Calculated properties

PdNiSn4 in P4/mmm, at 6 GPa | vdW-DF3-opt1 | electronic density of states near the Fermi level (within about 0.2 eV) 0.411 states/eV per atom
Cd3ZnSe4 in R3m, on the lattice of Cd3ZnS4 | r²SCAN+SOC | theoretical Eg 1.3 eV
Co-In compound Co5In3 in #229 | r2SCAN meta-GGA | magnetization M 0.8 μB/atom
samarium iridium oxide Sm6IrO12 in #148 | mBEEF (remark: doubtful: it includes the strain energy of another functional's geometry) | E_form -2.9 eV/atom
lanthanum yttrium scandium oxide La2YScO6 in #146 | WC | mean atomic volume 15 A^3/atom
Ni-Cu compound Ni3Cu2 in #166, 8 GPa | r2SCAN meta-GGA | electronic density of states near the Fermi level (within about 0.2 eV) 0.943 states/eV per atom | spin polarisation near the Fermi level -63.20 % | maximum atom-resolved spin moment 0.636 μB
Ti-Mo compound TiMo3 in #225 | PBEsol+DMFT | max. long-lived d moment (PM state) 0.080 μB | maximum equal-time d-shell moment 1.768 μB | mass enhancement m*/m 1.115
Pb4Se2STe in #8, -1% [001] uniaxial strain | r2SCAN meta-GGA | theoretical Eg 0.7 eV
magnesium mercury sulfide Mg2Hg5S7 in #160 | DFT (PBEsol) | mean atomic volume 25 A^3/atom
LiCuInAlTe4 in I-4 | HSE12 | polycrystalline shear wave velocity 1.900 km/s | Debye temperature ΘD from the average sound velocity 203.2 K
RuCaO4F in #12 | DFT (PBEsol) | magnetization M 0.1 μB/atom
magnesium iridium silicide Mg2IrSi2 in #127 | r2SCAN meta-GGA | mean atomic volume 16 A^3/atom
scandium gold oxide Sc3AuO6 in #2 | DFT (PBEsol) | K0 177 GPa
Pt-In-Sn compound PtInSn in #216 | DFT (PBEsol) | Debye temperature ΘD from the average sound velocity 209.4 K
AgKPo in #129 | DFT (PBEsol) (remark: without LO-TO splitting) | highest phonon wavenumber at q = 0 (without LO–TO splitting) 121 cm⁻¹
Cd4S2SeTe in I-4m2, at 1.5 GPa | r2SCAN meta-GGA | unit-cell parameter a 5.662 angstrom | lattice parameter c 11.23 angstrom | volumetric mass density 6.644 g/cc | mean nearest-neighbour distance 2.710 angstrom | average of the 6 shortest interatomic distances from the Cd site 2.826 angstrom
zirconium tin oxide ZrSnO4 in #15 | HSE06 hybrid DFT | theoretical Eg 5.0 eV
Al2SSe2 in I41md | rev-vdW-DF2 (remark: doubtful: two programs disagree under rev-vdW-DF2) | electron effective mass m* 0.33 m0
Ti2N2O in I4/mmm, on the lattice of Zr2N2O | DFT (PBEsol) | theoretical direct gap Eg,dir 1.018 eV
Pd2PtIn3 in P-3m1 | r2SCAN meta-GGA | volumetric mass density 11.85 g/cc | mean nearest-neighbour distance 2.796 angstrom | mean bond length at the Pd site for 8-fold coordination 2.844 angstrom | mean bond length at the Pt site for 8-fold coordination 2.827 angstrom
calcium strontium titanium oxide Ca2SrTi2O7 in #139 | MACE-MPA-0 (machine-learned potential) | E_form -3.2 eV/atom
barium copper germanide BaCuGe2 in #166 | r2SCAN meta-GGA | volumetric mass density 6.275 g/cc | mean nearest-neighbour distance 2.718 angstrom | unit-cell parameter a 4.145 angstrom | lattice parameter c 18.47 angstrom | average of the 6 shortest interatomic distances from the Cu site 2.521 angstrom
ScLuAs2O8 in #119 | DFT (PBEsol) | static dielectric constant κ 12
alpha-N in #205, 1.5 GPa | rVV10 (remark: doubtful: the result may have an error that comes from the set-up or the analysis) | lowest optical phonon frequency at Γ (imaginary shown as negative) 16.55 cm⁻¹